| formula | symmetry | system | method | result |
|---|---|---|---|---|
| C3H9In | P4_2/n | at p = 1.5 GPa | HSE06+D3(BJ) | computed smallest direct gap 5.218 eV |
| Co5Pb | Cmmm | - | GGA-PBEsol | volume 12 Å³/atom |
| C12H12N2Te2 | P-1 | +1.2% [001] uniaxial strain | rVV10 | electron effective mass m* 0.93 mₑ |
| CsYbSe2 | P6_3/mmc | - | HSE06+BSE | n_BSE(589 nm) 2.609 |